r2SCAN+rVV10 with HSE06 band edges run on ZrSe2/In2Se3-oct van der Waals heterostructure finished: electron barrier from the lower sheet into the upper = 0.438 eV
r2SCAN+rVV10 run on Cmc21 MoP2(010) on P42/nmc HfO2(001) finished: shortest distance across = 1.64 Å, interface dipole = 0.76 eV
r2SCAN with HSE06 band edges run on crystalline HfNbC2 on amorphous HfO2 with 2 O/nm² between them (remark: a learned potential made the glass; doubtful) finished: hole barrier = 2.762 eV
DFT-r2SCAN run on Ti3Hf in contact with Al2O3 (remark: a learned potential made the glass) finished: work function of the parted electrode = 3.564 eV, unrelaxed work of separation = 3.956 J/m²
r2SCAN+rVV10 run on bilayer LaOBr finished: work of separation = 0.401 J/m², shear stiffness = 58.9 GPa/nm, gap between the layers' outermost nuclei = 2.130 Å
DFT-r2SCAN run on Sc/GaN(000-1) finished: interface energy = -5.45 J/m²
r2SCAN+rVV10 with HSE06 band edges run on R-3m KDyS2(10-14) on Pm-3m CsBr(110) (remark: 4f levels left out) finished: valence offset (film less substrate) = 1.38 eV, conduction offset (film less substrate) = -1.03 eV
r2SCAN+rVV10 run on orthorhombic PdP2O6(010) covered by tetragonal CoSn2(101) finished: shortest distance across = 1.97 Å
r2SCAN+rVV10 with HSE06 band edges run on Fm-3m Ca(111) on P3221 CaIr2P2(0001) (remark: this method failed a lab check: a barrier's change between two metals on one substrate) finished: electron barrier = 0.44 eV, hole barrier = 0.23 eV
r2SCAN with HSE06 band edges run on crystalline TaVN2 on amorphous HfO2 with 2 O/nm² between them (remark: a learned potential made the glass; doubtful) finished: hole barrier = 3.811 eV
r2SCAN+rVV10 run on hexagonal BeO(10-10) covered by tetragonal CuMnAs(001) (remark: this method failed a lab check: work of separation) finished: work of separation = 1.04 J/m²
r2SCAN+rVV10 run on monoclinic MoO2(100) covered by hexagonal Hf2S(0001) finished: work of separation = 3.89 J/m², shortest distance across = 2.07 Å, contact potential = 0.31 eV